Simulation summary

LDA gives hexagonal WRuSi (P-62m) (remark: doubtful: it includes the strain energy of another functional's geometry) a formation energy of -0.3 eV per atom.